compound; symmetry; case; method; remark; gallium-69 contact hyperfine constant [MHz]; ⁶⁹Ga anisotropic hyperfine parameter b (A∥ = a + 2b) [MHz]
wurtzite gallium mononitride; P6₃mc; hydrogen at an interstitial site (Hᵢ), charge 0, spin 1/2, about C3v symmetry, nucleus: Ga with 4 N at 1.95 Å, 3.97 Å from the atom with the most spin, mean of 3 alike; DFT-HSE06; "this charge is never the stable one; rough, as it's sensitive to the k-mesh; the isotropic part lacks core polarization"; 6.01; 1.04